K2MgSiS4 (space group P4/nbm)
functional: r²SCAN+rVV10
elongation of the equilibrium crystal habit: 2.03
flatness of the minimum-surface-energy crystal shape: 1
dominant facet family's share of the equilibrium crystal shape (ECS) area: 54 %
average surface energy γ_avg of the Wulff particle: 0.35 J m⁻²
energy of formation of a 5 nm nanocrystal: -1.271 eV per atom
particle sphericity from the Wulff construction: 0.86